Simulation summary

r2SCAN predicts that the (11$\bar{2}$0) Y$_2$C electride surface (7.2 Å thick film) has a density of states within about 0.2 eV of the Fermi energy of 0.729 states/eV per atom.
r2SCAN gives the (010) surface of TaWMo [Amm2] (4.5 Å film) (remark: doubtful) a density of states within about 0.2 eV of the Fermi energy of 1.207 states/eV per atom.
PBEsol predicts that the (110) TiFeSb surface [#216] (10.4 Å thick film) has a density of states within about 0.2 eV of the Fermi energy of 1.037 states/eV per atom, a spin polarization around the Fermi energy of -8.10 % and a max. atomic spin moment m$_s$ of 1.636 μB.
PBEsol gives the (010) surface of Al2InGaTe3Se [Immm] (11.7 Å film) a density of states within about 0.2 eV of the Fermi energy of 0.423 states/eV per atom.
PBE predicts that the (11$\bar{2}$0) Ni$_2$H surface [#166] (6.4 Å thick film) has a density of states within about 0.2 eV of the Fermi energy of 1.098 states/eV per atom, a spin polarization around the Fermi energy of -65.40 % and a max. atomic spin moment m$_s$ of 0.517 μB.
PBE predicts that the (11$\bar{2}$0) ZrTaC$_2$ surface [#166] (4.8 Å thick film) has a density of states within about 0.2 eV of the Fermi energy of 0.493 states/eV per atom.
LDA predicts that the (010) orthorhombic FeB$_4$ surface (10.5 Å thick film) (remark: doubtful) has a density of states within about 0.2 eV of the Fermi energy of 0.264 states/eV per atom.
PBEsol predicts that the (100) orthorhombic NiGe surface (10.7 Å thick film) has a density of states within about 0.2 eV of the Fermi energy of 0.442 states/eV per atom.
LDA gives the (10$\bar{1}$0) FePd surface [#194] (9.3 Å thick film) a density of states within about 0.2 eV of the Fermi energy of 0.873 states/eV per atom, a spin polarization around the Fermi energy of -63.89 % and a max. atomic spin moment m$_s$ of 2.951 μB.
PBEsol predicts that the (001) AuGa surface [#62] (12.6 Å thick film) (remark: doubtful) has a density of states within about 0.2 eV of the Fermi energy of 0.333 states/eV per atom.
BLYP predicts that ordered Zr$_{0.5}$Ti$_{0.5}$N [#123] has a density of states within about 0.2 eV of the Fermi energy of 0.413 states/eV per atom and a Fermi velocity averaged over the Fermi surface of 7.316 10⁵ m/s.
PBEsol gives the (010) Cu$_2$Al$_3$ surface [#12] (17.5 Å thick film) a density of states within about 0.2 eV of the Fermi energy of 0.341 states/eV per atom.